| Formula | Symmetry | Case | Method | Remark | Smallest-magnitude principal value of the ¹⁷O hyperfine tensor [MHz] | Intermediate-magnitude principal value of the ¹⁷O hyperfine tensor [MHz] | ¹⁷O A-tensor eigenvalue of largest magnitude [MHz] | Core correction A1c to the ¹⁷O Fermi-contact hyperfine coupling [MHz] |
|---|---|---|---|---|---|---|---|---|
| monoclinic ZrO2 | P21/c | Cl on O's site next to interstitial O, charge -2, spin 1/2, on the O site with 3 Zr at a mean 2.09 Å, about C1 symmetry, nucleus: O with 4 Zr at 2.12 to 2.28 Å, 2.12 Å from the atom with the most spin | HSE06 | - | 6.27 | 8.60 | -11.4 | 2.96 |
| hafnium zirconate | Pc | hafnium-site tantalum (Ta_Hf), polar orthorhombic phase, Hf and Zr in alternate (001) planes, charge 0, spin 1/2, about C1 symmetry, nucleus: O with 1 Ta at 2.04 Å, 1 Zr at 2.14 Å and 1 Hf at 2.15 Å, 2.04 Å from the atom with the most spin | HSE06 | - | -3.56 | 7.14 | 8.50 | 1.00 |
| beta-Ga2O3 | C2/m | Mg on Ga's site next to N on O's site, charge +3, spin 1/2, on the O site with 3 Ga at a mean 1.91 Å and the Ga site with 6 O at a mean 2.00 Å, about C1 symmetry, nucleus: O with 1 N at 1.34 Å, 1 Ga at 1.98 Å and 1 Mg at 2.17 Å, 1.34 Å from the atom with the most spin | HSE06 | - | 4.04 | 6.99 | -77.3 | 20.2 |
| monoclinic HfO2 | P21/c | Mg on Hf's site next to W on Hf's site, charge +1, spin 1/2, about C1 symmetry, nucleus: O with 3 Hf at 2.04 to 2.18 Å, 2.75 Å from the atom with the most spin | HSE06 | this charge is never the stable one | -1.39 | -1.75 | -22.3 | 5.69 |